Calculated properties

Crystal; Case; Theory; Remark; Ag 3d5/2 core-level binding energy (CLBE, Fermi-level reference, aligned to one measured peak) [eV]; XPS chemical shift of Ag 3d5/2 from the substrate component [eV]; Ag 3d5/2 XPS shift due to initial-state effects, measured from the substrate's own peak [eV]; Ag 3d5/2 core-level shift from the substrate line (final-state part only) [eV]
bare Ag(111) surface; "surface Ag atom (bonded to H and 9 Ag; 0.1 Å above the adsorbate-free surface's top heavy atom; one of 3 alike) beside the adsorbed product of the step H2O → OH* + H* (H2O dissociates at a bond to H), surface coverage 0.87 nm⁻²"; r2SCAN ΔSCF on r2SCAN+rVV10 geometries; the product may have lower forms; 368.23; -0.08; -0.11; 0.03